Simulation summary

At the rev-vdW-DF2 level, an ordered monolayer of the phosphonic acid C11H23O3P (R-PO(OH)2 → RPO3H* + ½ H2, R = undec-10-enyl) on bare Au(111) (3.43 molecules per nm², 1 per cell) (remark: without the herringbone reconstruction) shows a N_gauche in the tails of 0 per cell, an average number of bonds to the surface of 2 per molecule and an average length of the bonds between the molecule's oxygen and surface gold of 2.29 Å. At the rev-vdW-DF2 level, an ordered monolayer of the amine C4H11N (R-NH2 → RNH2*, R = butyl) on bare (110)-oriented RuO2 surface (3.4 molecules/nm², 2 per cell) (remark: r2SCAN+rVV10's magnetism here may be an artefact; without spin, though the layer may be magnetic) shows a N_gauche in the tails of 0 per cell, an average number of bonds to the surface of 1 per molecule and an average length of the bonds between the molecule's nitrogen and surface ruthenium of 2.17 Å. At the rev-vdW-DF2 level, an ordered monolayer of the phosphonic acid C6H6F9O3P (R-PO(OH)2 → RPO3H* + ½ H2, R = 1H,1H,2H,2H-perfluorohexyl) on bare (110)-oriented RuAl surface (2.28 molecules/nm², 2 per cell) (remark: r2SCAN+rVV10's magnetism here may be an artefact) shows a N_gauche in the tails of 0 per cell, an average number of bonds to the surface of 3.5 per molecule, an average length of the bonds between the molecule's oxygen and surface aluminum of 1.96 Å and an average length of the bonds between the molecule's oxygen and surface ruthenium of 2.42 Å. At the rev-vdW-DF2 level, an ordered monolayer of the thiol C11H24OS (R-SH → RS* + H*, R = 11-hydroxyundecyl, H* on a surface anion) on wurtzite ZnO, clean (10-10) surface (2.98 molecules/nm², 1 per cell) shows a N_gauche in the tails of 0 per cell, an average number of bonds to the surface of 2 per molecule and an average length of the bonds between the molecule's sulfur and surface zinc of 2.42 Å. According to rev-vdW-DF2, an ordered monolayer of the phosphonic acid C12H27O3P (R-PO(OH)2 → RPO3H* + ½ H2, R = dodecyl) on clean rhenium (0001) surface (3.81 molecules/nm², 1 per cell) has a N_gauche in the tails of 0 per cell, an average number of bonds to the surface of 3 per molecule and an average length of the bonds between the molecule's oxygen and surface rhenium of 2.33 Å. According to rev-vdW-DF2, an ordered monolayer of the carboxylic acid C5H10O2 (R-COOH → RCOO* + H*, R = butyl, H* on a surface anion) on unpassivated (010) face of β-Ga2O3 (1.46 molecules/nm², 1 per cell) has a N_gauche in the tails of 0 per cell, an average number of bonds to the surface of 2 per molecule and an average length of the bonds between the molecule's oxygen and surface gallium of 1.94 Å. At the rev-vdW-DF2 level, an ordered monolayer of the silanetriol C10H7F17O3Si (O-H* + R-Si(OH)3 → O-Si(OH)2R* + H2O, R = 1H,1H,2H,2H-perfluorodecyl) on α-quartz SiO2(10-10) with 7.6 vicinal silanols per nm² (3.82 molecules/nm², 1 per cell) (remark: the silanes aren't cross-linked) shows a N_gauche in the tails of 0 per cell, an average number of bonds to the surface of 1 per molecule and a bond length between the molecule's anchoring Si atom and the substrate O of 1.70 Å. According to rev-vdW-DF2, an ordered monolayer of the sulfonic acid C10H5F17O3S (R-SO3H → RSO3* + ½ H2, R = 1H,1H,2H,2H-perfluorodecyl) on clean silver (111) surface (3.47 molecules/nm², 1 per cell) has a N_gauche in the tails of 0 per cell, an average number of bonds to the surface of 3 per molecule and an average length of the bonds between the molecule's oxygen and surface silver of 2.34 Å.